r2SCAN gives Mn2RhH in I-4m2 a formation energy per atom of -0.22 eV/atom.

HSE06 gives LiAg₃O₂ in Ibam a formation energy per atom of -0.54 eV/atom.